Calculated properties

| compound | case | method | remark | result |
|---|---|---|---|---|
| substitutional P at the Σ5(210)[001] symmetric tilt grain boundary in fcc Cu | boundary area 0.14 nm² per phosphorus atom, laterally clamped tension normal to the boundary at 0 K, bicrystal with 30 sites, least width 3.6 Å, boundary spacing 12 Å, clean bicrystal length as gauge length, tension counted positive | DFT (PBEsol) | - | normal stress at 12% strain 14.1 GPa; normal stress at 15% strain 12.3 GPa; normal stress at 18% strain 14.0 GPa |
| Σ3 (111)[1-10] symmetric tilt grain boundary in CsCl-type RuAl | 0 K tensile test normal to the GB at fixed cross section, bicrystal model with 28 sites, 4.2 Å smallest width and 12 Å GB spacing, plane waves up to 450 eV, elongation relative to the clean bicrystal, tension positive | RPBE | not fully relaxed | normal stress at 18% strain 16.8 GPa |